DFT results

NbO8TaY2 [#30], under 12 GPa by TPSS (remark: doubtful) -> hole effective mass mh* harmonically averaged over directions 3.450 m₀